Within transition-state theory on r2SCAN-D4//PBE0-D3(BJ), the gas-phase reaction MoF4 + NH3 → MoF3(NH2) + HF (remark: not checked against measurements; the saddle lies below the separated products; the barrier from the reactants' complex may be much higher) is found to have a log10 of the rate per molecule in s⁻¹ at a co-reactant partial pressure of 100 Pa and 200 °C of 1.1, a log10 of the rate per molecule in s⁻¹ at a co-reactant partial pressure of 100 Pa and 300 °C of 1.5 and a log10 of the rate per molecule in s⁻¹ at a co-reactant partial pressure of 100 Pa and 400 °C of 1.8. Within r2SCAN meta-GGA, an O atom (bonded to 3 In and 2 Ga; to 3 In and 1 Ga without the defect; 2.82 Å from the defect) at an O vacancy (charge +2; the missing O was bonded to 3 In and 1 Ga; nearest metals In at 2.2 Å, In at 2.3 Å, Ga at 2.3 Å, In at 2.7 Å and In at 3.4 Å) in a-InGaZnO4 obtained at a quenching rate of 270 K ps⁻¹ (remark: such values missed their lab check; a learned potential made the glass; the structure isn't a minimum in HSE06) is found to have a ¹⁷O quadrupolar coupling constant C_Q of 3.09 MHz and an EFG asymmetry parameter η of 0.44.